Simulation summary

Task: estimate the r²SCAN result for cubic MgPdCuIn intermetallic (#216).
Answer: ε_2^inter(3 eV) 14 and ε_2^inter(5 eV) 4.9

Q: What does r²SCAN give for Eu3GeO5 (Cmc21)?
A: The net magnetization is 2.33 μ_B/atom.

Task: estimate the r²SCAN+rVV10 result for BaAgS2 (P4/mmm).
Answer: mean net atomic charge of Ag from Bader analysis 0.46 e, mean net atomic charge of Ba from Bader analysis 1.50 e and mean net atomic charge of S from Bader analysis -0.98 e

Task: estimate the r²SCAN+U result for Zn2Co3O8 (P-1).
Answer: stiffness matrix element C11 316 GPa, stiffness matrix element C12 112 GPa, stiffness matrix element C13 105 GPa, stiffness matrix element C22 209 GPa, stiffness matrix element C23 158 GPa and stiffness matrix element C33 246 GPa

Q: What does r²SCAN+rVV10 shifted to the HSE06 gap give for monoclinic CrPSeS3 (#12)?
A: The calculated onset–gap separation (E_onset − E_gap) is 0.46 eV, the threshold energy for direct absorption of 10 per micrometer is 2.68 eV, the direct absorption coefficient at 589 nm is 0.00 per μm and the theoretical maximum power conversion efficiency of a 0.5 μm thick solar cell from direct absorption is 10.6 %.

Task: estimate the r²SCAN+U result for triclinic AgCoPO4 (#2).
Answer: separation of the two highest valence bands in the VBM spin channel 0.05 eV

Q: What does r²SCAN give for hexagonal YMg3Ag2 intermetallic (#191)?
A: The Mg–Ag nearest-neighbor distance is 2.83 angstrom and the Y–Ag nearest-neighbor distance is 3.29 angstrom.

Task: estimate the r²SCAN result for TiMnFe2Ir2Al2 (C2).
Answer: formation energy -0.60 eV atom⁻¹